Calculated properties

1. amorphous Hf2Si2O5N2, one Ar atom, at one cell's lowest site, centred 2.61 Å from the nearest atom of the undisturbed glass, closest contact Ar to O 2.81 Å: r2SCAN+rVV10 (remark: not checked against measurements; a learned potential made the glass) binding energy of the dissolved species in the host (free gas as zero, negative if bound) 0.16 eV, zero-point energy correction to the solution energy 0.02 eV
2. excess Mo atom in non-crystalline WO3, total charge +6, E_F halfway between the band edges, sample mean over cells with the metal at each cell's lowest-energy site: DD-PBE0 on r2SCAN geometries (remark: not checked against measurements; a learned potential made the glass; the glass settled further in some cells) E_sol vs. isolated Mo atom -14.89 eV
3. excess Ge atom in non-crystalline In2O3, total charge +4, E_F halfway between the band edges, sample mean over cells with the metal at each cell's lowest-energy site: PBEsol on r2SCAN geometries (remark: not checked against measurements; a learned potential made the glass) E_sol vs. bulk Ge -4.87 eV, E_sol vs. isolated Ge atom -9.02 eV
4. RhAl (space group Pm-3m), calcium-on-aluminum substitution (CaAl): PBEsol on r2SCAN geometries (remark: not checked against measurements) dissolution energy of Ca with elemental bulk Ca and Al as reference states 2.01 eV
5. TaSi2 (space group P6222), beryllium-on-silicon substitution (BeSi), rich limits from the elemental reference phases or the onset of spontaneous vacancy formation, neglecting secondary compound phases: optB86b-vdW on r2SCAN geometries (remark: not checked against measurements) solution energy of Be under Ta-rich conditions, relative to bulk Be -0.24 eV, solution energy of Be under Si-rich conditions, relative to bulk Be 0.44 eV
6. Ti3SiC2 (space group P63/mmc), gallium-on-silicon substitution (GaSi): PBEsol on r2SCAN geometries (remark: not checked against measurements) dissolution energy of Ga with elemental bulk Ga and Si as reference states 0.18 eV
7. IrSi (space group Pnma), chromium interstitial (Cr_i): PBEsol on r2SCAN geometries (remark: not checked against measurements) E_sol(Cr) vs. bulk Cr 2.07 eV
8. Pd2Si (space group P-62m), calcium-on-palladium substitution (CaPd), lowest of the nonequivalent sites, elemental-reference or zero-vacancy-energy bounds for the rich limits, equilibrium with other compounds disregarded: r2SCAN (remark: not checked against measurements) solution energy of Ca under Pd-rich conditions, relative to bulk Ca 0.03 eV, solution energy of Ca under Si-rich conditions, relative to bulk Ca -1.01 eV
9. an extra B atom in amorphous W39Si23N38, relaxed from the largest voids, mean over sites: PBEsol on r2SCAN geometries (remark: not checked against measurements; a learned potential made the glass) E_sol vs. bulk B -0.16 eV
10. NiAl (space group Pm-3m), beryllium-on-aluminum substitution (BeAl), rich limits from the elemental reference phases or the onset of spontaneous vacancy formation, neglecting secondary compound phases: RPBE on r2SCAN geometries (remark: not checked against measurements) solution energy of Be under Ni-rich conditions, relative to bulk Be -0.52 eV, solution energy of Be under Al-rich conditions, relative to bulk Be 0.52 eV
11. Nb4N3 (space group I4/mmm), tin-on-nitrogen substitution (SnN), lowest of the nonequivalent sites, elemental-reference or zero-vacancy-energy bounds for the rich limits, equilibrium with other compounds disregarded: RPBE on r2SCAN geometries (remark: not checked against measurements) solution energy of Sn under Nb-rich conditions, relative to bulk Sn 7.14 eV, solution energy of Sn under N-rich conditions, relative to bulk Sn 8.97 eV
12. excess Rh atom in non-crystalline GeSe, total charge +1, E_F halfway between the band edges, sample mean over cells with the metal at each cell's lowest-energy site: r2SCAN+rVV10 on r2SCAN geometries (remark: not checked against measurements; a learned potential made the glass) E_sol vs. bulk Rh -0.88 eV, E_sol vs. isolated Rh atom -6.67 eV
13. NiSi (space group Pnma), carbon interstitial (C_i), most stable site, C taken from diamond: RPBE on rescaled r2SCAN geometries (remark: not checked against measurements) heat of solution without zero-point correction 2.97 eV
14. CoSi2 (space group Fm-3m), lanthanum-on-cobalt substitution (LaCo): optB86b-vdW on r2SCAN geometries (remark: not checked against measurements) dissolution energy of La with elemental bulk La and Co as reference states 4.92 eV
15. NiSi2 (space group Fm-3m), gallium interstitial (Ga_i): optB86b-vdW on r2SCAN geometries (remark: not checked against measurements; it pushes an atom of Si off its site) E_sol(Ga) vs. bulk Ga 3.64 eV
16. excess Rh atom in non-crystalline Ta2O5, total charge -1, E_F halfway between the band edges, sample mean over cells with the metal at each cell's lowest-energy site: r2SCAN+rVV10 on r2SCAN geometries (remark: not checked against measurements; a learned potential made the glass) E_sol vs. bulk Rh 3.01 eV, E_sol vs. isolated Rh atom -2.78 eV
17. IrO2 (space group P42/mnm), zinc-on-oxygen substitution (ZnO), rich limits from the elemental reference phases or the onset of spontaneous vacancy formation, neglecting secondary compound phases: RPBE on r2SCAN geometries (remark: not checked against measurements) solution energy of Zn under Ir-rich conditions, relative to bulk Zn 2.94 eV, solution energy of Zn under O-rich conditions, relative to bulk Zn 3.85 eV
18. TiAlN2 (space group I41/amd), Cl trapped at a vacancy of Ti, Cl next to 6 N and 3 Ti and 1 Al, one Al atom moved from its own site to a site of Ti, including the vacancy's formation, Cl taken from Cl2 gas, removed Ti referred to the pure element: r2SCAN (remark: not checked against measurements) heat of solution without zero-point correction 8.02 eV, solution energy E_sol including zero-point energy 8.07 eV
19. ZrN (space group Fm-3m), Br at a vacancy trap on the N sublattice, Br adjacent to 6 Zr and 12 N, including the cost of creating the vacancy, HBr as Br source with H2 as by-product, elemental reservoir for the removed N: r2SCAN+rVV10 on rescaled r2SCAN geometries (remark: not checked against measurements) heat of solution without zero-point correction 6.90 eV, zero-point-corrected dissolution energy (zero-point term from r²SCAN) 6.92 eV
20. V2AlC (space group P63/mmc), platinum interstitial (Pt_i): PBEsol on r2SCAN geometries (remark: not checked against measurements) E_sol(Pt) vs. bulk Pt 1.78 eV
21. Ni2Al3 (space group P-3m1), S at a vacancy trap on the Ni sublattice, S neighboring 7 Al, incl. Ni vacancy formation, μ_S from H2S with H2 as product, μ_Ni from pure Ni: RPBE on rescaled r2SCAN geometries (remark: not checked against measurements) heat of solution without zero-point correction 2.28 eV, zero-point-corrected dissolution energy (zero-point term from r²SCAN) 2.19 eV
22. Ti2CN (space group I41/amd), tin-on-titanium substitution (SnTi), ordered alloy: RPBE on r2SCAN geometries (remark: not checked against measurements) dissolution energy of Sn with elemental bulk Sn and Ti as reference states 6.27 eV
23. TiSi2 (space group Cmcm), rhodium-on-titanium substitution (RhTi), rich limits from the elemental reference phases or the onset of spontaneous vacancy formation, neglecting secondary compound phases: optB86b-vdW on r2SCAN geometries (remark: not checked against measurements) solution energy of Rh under Ti-rich conditions, relative to bulk Rh 1.86 eV, solution energy of Rh under Si-rich conditions, relative to bulk Rh 0.16 eV
24. ZrSi2 (space group Cmcm), Ti on Zr's site, rich limits set by the pure elements or spontaneous vacancies, ignoring other compounds: optB86b-vdW on r2SCAN geometries (remark: not checked against measurements) solution energy of Ti under Zr-rich conditions, relative to bulk Ti 0.57 eV, solution energy of Ti under Si-rich conditions, relative to bulk Ti -1.44 eV
25. non-crystalline WO3, one Ar atom, energetically preferred site in one glass model, centered 3.15 Å from the nearest atom of the unperturbed network, closest approach Ar–O at 3.19 Å: r2SCAN+rVV10 (remark: not checked against measurements; a learned potential made the glass; its cells are open ones, with large voids) binding energy of the dissolved species in the host (free gas as zero, negative if bound) -0.26 eV, zero-point energy correction to the solution energy 0.01 eV
26. Ni3Si (space group Pm-3m), interstitial Na: r2SCAN (remark: not checked against measurements; it pushes an atom of Ni off its site) E_sol(Na) vs. bulk Na 6.20 eV
27. TaN (space group P-6m2), platinum interstitial (Pt_i): r2SCAN (remark: not checked against measurements; it pushes an atom of N off its site) E_sol(Pt) vs. bulk Pt 12.12 eV
28. Ti2AlC (space group P63/mmc), germanium interstitial (Ge_i): optB86b-vdW on r2SCAN geometries (remark: not checked against measurements) E_sol(Ge) vs. bulk Ge 0.14 eV
29. MoN (space group Pnma), Ar at a vacancy trap on the N sublattice, 6 Mo and 8 N around Ar, counting the energy to form the vacancy, Ar dissolved from its own gas, removed N placed in a pure N reservoir: RPBE on rescaled r2SCAN geometries (remark: not checked against measurements; the defect's cell may have distorted, which slightly raises its energy) heat of solution without zero-point correction 10.69 eV, zero-point-corrected dissolution energy (zero-point term from r²SCAN) 10.74 eV
30. TiSi (space group Pnma), bismuth-on-silicon substitution (BiSi), rich limits from the elemental reference phases or the onset of spontaneous vacancy formation, neglecting secondary compound phases: PBEsol on r2SCAN geometries (remark: not checked against measurements) solution energy of Bi under Ti-rich conditions, relative to bulk Bi 1.61 eV, solution energy of Bi under Si-rich conditions, relative to bulk Bi 3.32 eV
31. MoC (space group P-6m2), F at a vacancy trap on the Mo sublattice, F in V_Mo (5 Mo, 4 C nearby), displaced host C, solution energy with vacancy formation, μ_F from F2(g), μ_Mo = elemental Mo: r2SCAN+rVV10 on rescaled r2SCAN geometries (remark: not checked against measurements) heat of solution without zero-point correction 4.12 eV, zero-point-corrected dissolution energy (zero-point term from r²SCAN) 4.15 eV
32. non-crystalline GeSe2, one Ne atom, energetically preferred site in one glass model, centered 3.45 Å from the nearest atom of the unperturbed network, closest approach Ne–Se at 3.50 Å: rev-vdW-DF2 on r2SCAN+rVV10 geometries (remark: not checked against measurements; a learned potential made the glass) binding energy of the dissolved species in the host (free gas as zero, negative if bound) -0.08 eV